Crystal	Symmetry	Case	Theory	Remark	Result
germanium diselenide	Fdd2	+5.4% shear strain between [100] and [010]	r2SCAN	-	average nearest-neighbour interatomic distance 2.367 angstrom; distance from germanium to the closest atom in its first coordination shell 2.357 angstrom; longest center-to-vertex distance in the Ge coordination polyhedron 2.391 angstrom
ordered In0.5Ga0.5F3	R-3	-	PBEsol	without LO-TO splitting	ω_max(Γ) 609 cm^-1